r²SCAN+rVV10 gives NaBi2 (C2/m) an E_f of -0.21 eV per atom.